Simulation summary

compound, space group, case, functional, remark, density of states within about 0.2 eV of the Fermi level [states/eV per atom]
MnCo3, Pm-3m, "(111) surface, 3.9 Å film", optB86b-vdW, doubtful, 2.255
orthorhombic W2MoSi6(110) surface, "Fmmm, no. 69", film 5.9 angstroms in thickness, DFT (PBE), -, 0.544
TiSSe, P63mc, -, r2SCAN+rVV10, -, 0.193
Ni2Si, Pnma, "(010) surface, 3.7 Å film", DFT (PBEsol), -, 0.955
Mo, Im-3m, "(111) surface, 7.3 Å film", DFT (PBE), -, 0.978
orthorhombic NbWMo(100) surface, "Fmm2, no. 42", film 6.3 angstroms in thickness, DFT (PBEsol), -, 1.396
platinum, -, "(111)-oriented slab, roughly 9 Å in thickness, outermost Pt sites occupied by Ir", WC, -, 1.969
marcasite-type nickel diantimonide, -, -, DFT (PBE), -, 0.431
rhombohedral Ta2Nb2C3(11-20) surface, "R3m, no. 160", film 6.2 angstroms in thickness, r2SCAN meta-GGA, -, 0.624
rhombohedral WSiC2(11-20) surface, "R3m, no. 160", film 7.8 angstroms in thickness, DFT (PBE), -, 0.417
Mo3Ni, Pm-3m, -, DFT (PBE), -, 0.806
FeB-type titanium monosilicide, -, -, DFT (PBE), -, 0.295
monoclinic CoNiGeSi(100) surface, "P2_1, no. 4", film 9.0 angstroms in thickness, r2SCAN meta-GGA, -, 0.595
hexagonal dihafnium sulfide(10-10) surface, "P6_3/mmc, no. 194", film 5.9 angstroms in thickness, DFT (PBE), -, 1.237
orthorhombic Ta2WSi6(001) surface, "C222, no. 21", film 13.1 angstroms in thickness, DFT (PBEsol), -, 0.574
monoclinic Rh2Cu3Al5(010) surface, "Cm, no. 8", film 4.1 angstroms in thickness, r2SCAN meta-GGA, -, 0.470